DFT results

MnIrCoAl in P4222; r2SCAN; magnetic moment per atom: 1.13 μ_B/atom